First-principles data

Compound, System, Method, Remark, Result
"hydroxylated α-cristobalite SiO₂(101) (single silanols, 4.9 OH/nm²)", "C atom (in C13H17HfO; bonded to 3 C and Hf; one of 2 alike) of the adsorbed product of the step O-H* + Hf(MeCp)2Me(OMe) → O-Hf(MeCp)2(OMe)* + CH4, adsorbed at a surface density of 0.61 × 10¹⁴ per cm²", PBEsol ΔSCF on r2SCAN+rVV10 geometries, "its lab check passed, but had no case like this; the product may have lower forms", "core-level C 1s binding energy (from the vacuum level of the adsorbate-free surface, calibrated to one measured line) 290.35 eV"
bare (0001)-oriented ruthenium surface, "C atom (in C5H4; bonded to 2 C, and to 3 Ru of the surface) of the adsorbed product of the step C5H5* → C5H4* + H* (earlier: Cp is adsorbed alone), adsorbed at a surface density of 0.99 × 10¹⁴ per cm²", r2SCAN ΔSCF on r2SCAN+rVV10 geometries, "its lab check passed, but had no case like this; the product may have lower forms", "core-level C 1s binding energy (from the Fermi level, calibrated to one measured line) 283.73 eV"
"β-Si₃N₄(0001) (6.0 NH₂/nm², 6.0 NH/nm²)", "C atom (in C6H18HfN3; bonded to 3 H and N; one of 2 alike) of the adsorbed product of the step N-Hf(NEtMe)3* + NH3 → N-Hf(NH2)(NEtMe)2* + HNEtMe (earlier: Hf(NEtMe)4 binds at N-H and loses NEtMe as HNEtMe), adsorbed at a surface density of 0.67 × 10¹⁴ per cm²", r2SCAN ΔSCF on r2SCAN+rVV10 geometries, "its lab check passed, but had no case like this; the product may have lower forms", "core-level C 1s binding energy (from the vacuum level of the adsorbate-free surface, calibrated to one measured line) 289.20 eV"
Cl-covered Si(100)-p(2×1) with all dimers doubly occupied (one Cl per dimer Si), "C atom (in C3H6O2; bonded to 2 H and 2 C) of reacted EtCOOH (inserted into a surface Si-Si bond), adsorbed at a surface density of 0.85 × 10¹⁴ per cm²", PBEsol ΔSCF on r2SCAN+rVV10 geometries, other products may be lower, "core-level C 1s binding energy (from the vacuum level of the adsorbate-free surface, calibrated to one measured line) 290.19 eV"
"HfO₂(1̄11) (monoclinic, clean surface)", "C atom (in C6H16NSi; bonded to 3 H and C; one of 4 alike) of reacted SiH3(NiPr2) (split into C6H16NSi (on O) and H (on Hf)), adsorbed at a surface density of 0.76 × 10¹⁴ per cm²", PBEsol ΔSCF on r2SCAN+rVV10 geometries, "its lab check passed, but had no case like this; other products may be lower", "core-level C 1s binding energy (from the vacuum level of the adsorbate-free surface, calibrated to one measured line) 290.02 eV"
gaseous 3-hexyne, "C atom (bonded to 2 H and 2 C; one of 2 alike), free molecule", HSE06 ΔSCF on r2SCAN+rVV10 geometries, -, "core-level C 1s binding energy (from the vacuum level, calibrated to one measured line) 291.30 eV; core-level C 1s binding-energy shift (relative to C bonded to 4 H in gaseous CH4) 0.46 eV"
bare (111)-oriented copper surface, "C atom (bonded to 2 O and C) of intact adsorbed CF3COOH, adsorbed at a surface density of 1.14 × 10¹⁴ per cm²", PBEsol ΔSCF on r2SCAN+rVV10 geometries, "its lab check passed, but had no case like this", "core-level C 1s binding energy (from the Fermi level, calibrated to one measured line) 287.70 eV"
clean GaN(101̄0), "C atom (in C2H6N; bonded to 3 H and N; one of 2 alike) of the adsorbed product of the step Hf(NMe2)4 → Hf(NMe2)3* + NMe2*, adsorbed at a surface density of 1.01 × 10¹⁴ per cm²", r2SCAN ΔSCF on r2SCAN+rVV10 geometries, "its lab check passed, but had no case like this; the product may have lower forms", "core-level C 1s binding energy (from the vacuum level of the adsorbate-free surface, calibrated to one measured line) 290.35 eV"
clean RuAl(110), "C atom (in C2H6Si; bonded to 3 H and Si; one of 2 alike) of reacted SiHMe3 (split into C2H6Si (on Ru), H (on Ru) and CH3 (on Ru)), adsorbed at a surface density of 1.00 × 10¹⁴ per cm²", PBEsol ΔSCF on r2SCAN+rVV10 geometries, "its lab check passed, but had no case like this; other products may be lower", "core-level C 1s binding energy (from the Fermi level, calibrated to one measured line) 283.57 eV"
bare (111)-oriented aluminum surface, "C atom (in CO; bonded to O, and to Al of the surface) of the adsorbed product of the step Mo(CO)6 → Mo(CO)5* + CO*, adsorbed at a surface density of 0.91 × 10¹⁴ per cm²", r2SCAN ΔSCF on r2SCAN+rVV10 geometries, "its lab check passed, but had no case like this; the product may have lower forms", "core-level C 1s binding energy (from the Fermi level, calibrated to one measured line) 285.85 eV"
clean Si-Co-Si trilayer-terminated CoSi₂(111), "C atom (bonded to H, 2 C and Zr; one of 5 alike) of intact adsorbed ZrCp(NMe2)3, adsorbed at a surface density of 0.91 × 10¹⁴ per cm²", r2SCAN ΔSCF on r2SCAN+rVV10 geometries, "its lab check passed, but had no case like this; the hole is probably overscreened in this small cell; a charge-transfer final state, so the main line may lie higher", "core-level C 1s binding energy (from the Fermi level, calibrated to one measured line) 285.03 eV"
gaseous tris(isopropylcyclopentadienyl)lanthanum (La(iPrCp)3), "C atom (bonded to 3 C and La; one of 3 alike), isolated molecule", RPBE ΔSCF on r2SCAN+rVV10 geometries, "its lab check passed, but lacked some of these elements", "core-level C 1s binding energy (from the vacuum level, calibrated to one measured line) 289.29 eV; core-level C 1s binding-energy shift (relative to C bonded to 4 H in gaseous CH4) -1.55 eV"
gaseous 1-dimethylamino-2-methyl-2-propanol (Hdmamp), "C atom (bonded to 2 H, N and C), free molecule", RPBE ΔSCF on r2SCAN+rVV10 geometries, -, "core-level C 1s binding energy (from the vacuum level, calibrated to one measured line) 290.98 eV; core-level C 1s binding-energy shift (relative to C bonded to 4 H in gaseous CH4) 0.14 eV"
hydroxylated α-Al₂O₃(0001) slab carrying 15.3 bridging OH groups per square nanometer of surface, "C atom (bonded to 2 H, N and C; one of 4 alike) of intact adsorbed Zr(NEtMe)4, adsorbed at a surface density of 0.73 × 10¹⁴ per cm²", PBEsol ΔSCF on r2SCAN+rVV10 geometries, "its lab check passed, but had no case like this", "core-level C 1s binding energy (from the vacuum level of the adsorbate-free surface, calibrated to one measured line) 289.79 eV"
gaseous hexamethyldisilazane (SiMe3(NHSiMe3)), "C atom (bonded to 3 H and Si; one of 6 alike), free molecule", HSE06 ΔSCF on r2SCAN+rVV10 geometries, -, "core-level C 1s binding energy (from the vacuum level, calibrated to one measured line) 289.62 eV; core-level C 1s binding-energy shift (relative to C bonded to 4 H in gaseous CH4) -1.22 eV"
dimerized (100) surface of Si₀.₅Ge₀.₅ with (2×1) periodicity and one hydrogen atom adsorbed on each dimer atom, "C atom (in C12H15Ru; bonded to H and 2 C; one of 3 alike) of reacted (benzene)(1,3-cyclohexadiene)ruthenium (turned into C12H15Ru (with H from the slab, on Si)), adsorbed at a surface density of 0.82 × 10¹⁴ per cm²", HSE06 ΔSCF on r2SCAN+rVV10 geometries, "its lab check passed, but had no case like this; one random arrangement of the alloy; other products may be lower; less sure, as electrons probably drifted into a level that the hole pulls down", "core-level C 1s binding energy (from the vacuum level of the adsorbate-free surface, calibrated to one measured line) 289.60 eV"
bare TiN(100), "C atom (in C4F6; bonded to 2 F and 2 C; one of 2 alike) of reacted octafluorocyclobutane (split into C4F6 (on Ti) and 2 × F (on Ti)), coverage 0.86 per nm²", RPBE ΔSCF on r2SCAN+rVV10 geometries, "its lab check passed, but had no case like this; other products may be lower", "core-level C 1s binding energy (from the Fermi level, calibrated to one measured line) 290.83 eV"
bare W(110), "C atom (in C2H6N; bonded to 3 H and N; one of 2 alike) of the adsorbed product of the step Ti(NMe2)4 → Ti(NMe2)3* + NMe2*, coverage 0.88 per nm²", RPBE ΔSCF on r2SCAN+rVV10 geometries, "its lab check passed, but had no case like this; the product may have lower forms", "core-level C 1s binding energy (from the Fermi level, calibrated to one measured line) 285.30 eV"
gaseous bis(bis(trimethylsilyl)amido)tin (Sn(hmds)2), "C atom (bonded to 3 H and Si; one of 12 alike), free molecule", RPBE ΔSCF on r2SCAN+rVV10 geometries, -, "core-level C 1s binding energy (from the vacuum level, calibrated to one measured line) 289.30 eV; core-level C 1s binding-energy shift (relative to C bonded to 4 H in gaseous CH4) -1.54 eV"
"bare NiSi(010), in the setting Pnma, whose b is the shortest axis", "C atom (bonded to O and Co, and to Ni of the surface) of intact adsorbed CoCp(CO)2, coverage 0.89 per nm²", r2SCAN ΔSCF on r2SCAN+rVV10 geometries, "its lab check passed, but had no case like this; the thin slab distorts; the surface is metastable, as it has a lower form; partly dissociated, with a bond stretched by over 18%; a bond of the surface opens", "core-level C 1s binding energy (from the Fermi level, calibrated to one measured line) 285.84 eV"
gaseous tert-butanol (tBuOH), "C atom (bonded to O and 3 C), free molecule", PBEsol ΔSCF on r2SCAN+rVV10 geometries, -, "core-level C 1s binding energy (from the vacuum level, calibrated to one measured line) 292.31 eV; core-level C 1s binding-energy shift (relative to C bonded to 4 H in gaseous CH4) 1.47 eV"
bare (110)-oriented molybdenum surface, "C atom (bonded to 3 C and Ru; C-C 1.43 to 1.50 Å, C-Ru 2.16 Å) of intact adsorbed (2,4-dimethylpentadienyl)(ethylcyclopentadienyl)ruthenium, adsorbed at a surface density of 0.89 × 10¹⁴ per cm²", RPBE ΔSCF on r2SCAN+rVV10 geometries, "its lab check passed, but had no case like this; partly dissociated, with a bond stretched by over 18%", "core-level C 1s binding energy (from the Fermi level, calibrated to one measured line) 284.52 eV"
bare (111)-oriented iridium surface, "C atom (in C2H6ClSi; bonded to 3 H and Si; one of 2 alike) of reacted SiMe2Cl2 (split into C2H6ClSi (on Ir) and Cl (on Ir)), adsorbed at a surface density of 0.98 × 10¹⁴ per cm²", PBEsol ΔSCF on r2SCAN+rVV10 geometries, "its lab check passed, but had no case like this; other products may be lower", "core-level C 1s binding energy (from the Fermi level, calibrated to one measured line) 283.44 eV"
clean InP(110), "C atom (bonded to 2 O and C) of intact adsorbed acetic acid, adsorbed at a surface density of 0.68 × 10¹⁴ per cm²", r2SCAN ΔSCF on r2SCAN+rVV10 geometries, "its lab check passed, but had no case like this; less sure, as electrons probably drifted into a level that the hole pulls down", "core-level C 1s binding energy (from the vacuum level of the adsorbate-free surface, calibrated to one measured line) 293.67 eV"